Calculations on CsRbMnHgF6 (P4/nmm) with r2SCAN (remark: doubtful: it includes the strain energy of another functional's geometry) yield a total-energy difference E − E(ordered F-43m) of -6.970 meV atom⁻¹.

With HSE06, we obtain for LiZnN (P4/nmm) (remark: doubtful: it includes the strain energy of another functional's geometry) a total-energy difference E − E(ordered F-43m) of 96.94 meV atom⁻¹.

Calculations on BaSrHfZrO6 (P42/mmc) with r2SCAN+D3(BJ)-ATM yield a total-energy difference E − E(ordered F-43m) of 0.278 meV atom⁻¹.

With PBE, we obtain for PtCdPb (P-43m) (remark: doubtful) a total-energy difference E − E(ordered F-43m) of 35.21 meV atom⁻¹.